DFT results

1. Cu2P8Se3I2 (Pbcm): r2SCAN+rVV10 mean atomic volume 25.9 Å3/atom
2. orthorhombic gallium ferrite: r2SCAN+U mean atomic volume 10.5 Å3/atom
3. RuRhPt₂ (P4mm, #99): DFT-r2SCAN mean atomic volume 14.4 Å3/atom
4. Sr₆Bi₂PSe (P2₁/c, #14): r2SCAN+rVV10 mean atomic volume 36.9 Å3/atom
5. YFe₆As₄ (P6̄m2, #187): DFT-r2SCAN mean atomic volume 14.8 Å3/atom
6. Cs3BaSr2Cl9 (P-3m1): r2SCAN+rVV10 mean atomic volume 37.8 Å3/atom
7. dichromium carbide (Pnma, #62): DFT-r2SCAN mean atomic volume 9.3 Å3/atom
8. Cu₄Zr₇S₁₆ (R3m, #160): DFT-r2SCAN mean atomic volume 21.1 Å3/atom
9. RhSbTe (Pca2₁, #29): DFT-r2SCAN mean atomic volume 22.4 Å3/atom
10. Ra₃MnThS₆ (R3̄c, #167): r2SCAN+rVV10 mean atomic volume 28.0 Å3/atom
11. CsWH₂F₈ (P1̄, #2): r2SCAN+U mean atomic volume 16.6 Å3/atom
12. ordered Hf₀.₅Zr₁.₅Se₃ (C2/m, #12): DFT-r2SCAN mean atomic volume 23.1 Å3/atom
13. Cr₃Ir₅ (Amm2, #38): DFT-r2SCAN mean atomic volume 13.7 Å3/atom
14. Ca2ScGaSe5 (Cmc21): DFT-r2SCAN mean atomic volume 24.2 Å3/atom
15. SrPtSn₃ (I4mm, #107): DFT-r2SCAN mean atomic volume 26.3 Å3/atom
16. ErAsO4 (I41/amd): DFT-r2SCAN mean atomic volume 12.8 Å3/atom